First-principles data

1. CuAuTa (P-6m2): r2SCAN ab-plane electron-phonon resistivity at 300 K 37.69 μΩ·cm, ρ_ph(300 K) along c 6.992 μΩ·cm, electron-phonon mass enhancement parameter λ 0.305, conduction-electron mean free path at 300 K 9.452 nm
2. PdBaSb (P-6m2): PBEsol (remark: doubtful: two programs disagree under PBEsol) ab-plane electron-phonon resistivity at 300 K 24.35 μΩ·cm, ρ_ph(300 K) along c 264.4 μΩ·cm, electron-phonon mass enhancement parameter λ 0.521
3. Nb2SiC (P6_3/mmc): r2SCAN ab-plane electron-phonon resistivity at 300 K 24.85 μΩ·cm, ρ_ph(300 K) along c 12.52 μΩ·cm, electron-phonon mass enhancement parameter λ 0.362, conduction-electron mean free path at 300 K 9.114 nm
4. TiTaAuC (R3m): r2SCAN ab-plane electron-phonon resistivity at 300 K 28.60 μΩ·cm, ρ_ph(300 K) along c 83.10 μΩ·cm, electron-phonon mass enhancement parameter λ 0.195, conduction-electron mean free path at 300 K 9.665 nm